formula; space group; method; DOS within ~0.2 eV of EF [states/eV per atom]
intermetallic MoIrNi; #11; LDA; 0.759